Simulation summary

We ran PBEsol + transition-state theory with r2SCAN vibrations on the Si adatom on Si-terminated MnP-type IrSi(011) (ideal cut, lowest-energy termination) (remark: the same calculation in r2SCAN missed its lab check on pure metals' adatoms; the perfect crystal would probably distort at 0 K; the crystal distorts easily, so it may depend on the cell) and found that its log10 of the in-plane defect diffusivity perpendicular to [100] in cm²/s at 300 °C is -7.6.

When an O atom (bonded to 2 In and 2 Zn; 2.79 Å from the defect) at interstitial H (charge +1; as a hydroxyl; nearest metals Zn at 2.3 Å, Zn at 2.5 Å, In at 2.7 Å, Zn at 2.7 Å and In at 2.9 Å) in amorphous In-Zn oxide (In:Zn = 1:1) is calculated with LAK on r2SCAN geometries (remark: such values missed their lab check; a learned potential made the glass; includes a lasting rearrangement of the glass), the ¹⁷O quadrupolar coupling constant C_Q is 2.78 MHz.

When an O atom (neighbours Ga at 1.84 Å (which has 4 O), Zn at 1.88 Å (4 O), Ga at 1.91 Å (5 O); 3.22 Å from the defect) at interstitial H (charge -1; as H on metal; nearest metals Zn at 1.9 Å, In at 1.9 Å, Ga at 2.6 Å, In at 2.8 Å and Zn at 2.8 Å) in amorphous oxide with a metal composition of In:Ga:Zn = 1:3:2 is calculated with HSE06 on r2SCAN geometries (remark: such values missed their lab check; a learned potential made the glass; usually not the lowest form at this charge; includes a lasting rearrangement of the glass), the ¹⁷O quadrupolar coupling constant C_Q is 5.42 MHz and the asymmetry ηQ of the quadrupole coupling tensor is 0.54.

When TaCl5 on the fully Si–H terminated Si(110) surface (non-dissociative adsorption, θ = 0.80 nm⁻²) is calculated with ωB97M-V//r2SCAN+rVV10 (remark: not checked against measurements), the electronic adsorption energy ΔE_ads, exothermic negative is -0.56 eV.

We ran HSE06 + transition-state theory with a kT/h prefactor on a Si dangling bond (backed by three C) near the interface of SiO2 on the polar faces of 4H-SiC (model 3) (0.6 Å into the 4H-SiC from interface 1, the Si face, (0001), of 4H-SiC against SiO2, total charge +1, reaction: Si-H + H in a bond of the channel → bare Si + H2) (remark: one path at one site in one model; this method missed its lab check) and found that its base-10 logarithm of the zero-point-corrected forward rate in s⁻¹ at 125 °C is 0.3, its base-10 logarithm of the zero-point-corrected forward rate in s⁻¹ at 400 °C is 5.7, its decadic logarithm of the ZPVE-corrected rate constant of the reverse reaction in s⁻¹ at 125 °C is -0.7 and its decadic logarithm of the ZPVE-corrected rate constant of the reverse reaction in s⁻¹ at 400 °C is 5.1.

We ran RPBE on rescaled rev-vdW-DF2 geometries on O absorbed interstitially just under the (111) surface of Ir (least tightly bound of 6 adsorbed O per cell (10.3 per nm²), incorporated at its most favorable site 2.15 to 4.3 Å into the slab, with the others kept on the surface) (remark: the same calculation in rev-vdW-DF2 missed its lab check on pure metals) and found that its energy difference ΔE with respect to O at the surface adsorption site is 3.06 eV.

We ran DD-RSH-CAM on Ba_Si in β-Si3N4 (remark: a charge may not be stable) and found that its transition level ε(−/2−) measured from the VBM is 3.02 eV and its transition level ε(−/2−) measured down from the CBM is 3.86 eV.

When Ag_i in 4H-SiC (P63mc, #186) (overall spin moment 1 μB when the defect charge is 0, 0 μB when it is -1, metastable arrangement when it is 0) is calculated with HISS (remark: one charge is never the lowest (negative U); such values missed their lab check), the relaxation energy in charge state 0, from the equilibrium geometry of charge state -1 is 0.49 eV, the Huang–Rhys factor on the q = 0 potential energy surface, starting from the q = -1 structure is 7.7, the ħω_eff, charge state q = 0, along the 0/-1 configuration coordinate is 57 meV, the relaxation energy in charge state -1, from the equilibrium geometry of charge state 0 is 0.46 eV, the Huang–Rhys factor on the q = -1 potential energy surface, starting from the q = 0 structure is 7.0 and the ħω_eff, charge state q = -1, along the 0/-1 configuration coordinate is 59 meV.

When a free-standing 0.78 nm thick (110) film of Mo3Si (Pm-3n) (9 atomic layers, both faces Si-terminated) is calculated with RPBE on rescaled r2SCAN geometries, the density of states at the Fermi level is 0.611 states/(eV atom).

When an O atom (bonded to 3 Co of the surface) of reacted N2O (split into N2 (on Co) and O (on Co)) on pristine cobalt (0001) substrate (surface coverage 1.19 nm⁻²) is calculated with RPBE ΔSCF on r2SCAN+rVV10 geometries (remark: other products may be lower), the O 1s core-level binding energy relative to EF (calibrated against one experimental peak) is 529.49 eV.

When N-doped tetragonal (P42/nmc) Hf0.5Zr0.5O2 with N on 9.38% of anion sites and charge-compensating O vacancies on 4.69% of O sites (unstressed, disorder represented by a single Hf16Zr16O55N6 quasirandom cell) is calculated with LDA (remark: the same calculation in r2SCAN+rVV10 missed its lab check), the ⟨ε^S⟩, static relative permittivity is 33.5, the smallest eigenvalue of the static εr tensor at zero strain change is 24.4, the ε2^S (static, ε1^S ≤ ε2^S ≤ ε3^S, principal values) is 32.8 and the highest principal static k value at fixed strain is 43.3.

We ran r2SCAN (VASP) on As on Sb's site at the intrinsic stacking fault on (111) in InSb (F-43m) (charge 0, relative to its site in the bulk) (remark: not checked against measurements) and found that its segregation energy E_seg (negative if favourable) in locally hexagonal stacking, 0.5 Å from the fault centre on the anion-face side is 0.012 eV, its site energy at 3.3 Å from the fault center toward the cation face (hexagonal stacking) is 0.010 eV, its relative energy of the site in a cubic-stacked layer 4.3 Å from the fault centre towards the anion-terminated face is 0.007 eV and its site energy ΔE in a cubic stacking environment, 7.1 Å from the centre of the planar defect towards the cation-terminated face is 0.005 eV.

When the cleavage of the Al–N bond by HBr in water for the Al(OH)2(H2O)-NHAl(OH)2(H2O) cluster model of AlN (3 extra explicit H2O, [preassociated etchant] = 1 M, direct route, no adduct) is calculated with ωB97M-V/SMD//B3LYP-D4 (remark: this method missed its lab check; includes the metal's uptake of water; the metal may hold too few waters; forms with a further bridge, which can be much lower, were left out), the reactant complex (RC) electronic energy relative to infinitely separated reactants is -117.6 kJ mol⁻¹, the electronic energy of the transition state relative to the separated reactants (Al-Br forms and Al-N breaks) is -33.6 kJ/mol and the electronic energy of the post-reaction complex with respect to the separated reactants is -125.5 kJ mol⁻¹.

We ran scalar-relativistic CCSD(T) on the Zr + Ag system (two neutral atoms in free space) (lowest state found, referenced to the free atoms) (remark: not checked against measurements) and found that its V(r = 1.5 Å) is 22.60 eV, its V(r = 1.6 Å) is 14.57 eV, its V(r = 1.8 Å) is 5.899 eV, its V(r = 2 Å) is 1.859 eV, its V(r = 2.2 Å) is -0.088 eV and its V(r = 2.4 Å) is -0.985 eV.

When NH2 on clean C54-TiSi2(001) (non-dissociative adsorption, θ = 0.64 nm⁻²) is calculated with RPBE (remark: not checked against measurements; the thin slab distorts; the surface is metastable, as it has a lower form), the electronic adsorption energy ΔE_ads, exothermic negative is -3.16 eV.

We ran HSE06 on B_i in AlSb (remark: a lower state may be missing; the guest may have taken a host atom's site; spin-orbit coupling matters here, and is left out; this method missed its lab check) and found that its transition level ε(+/−) measured from the VBM is 0.92 eV and its transition level ε(+/−) measured down from the CBM is 0.84 eV.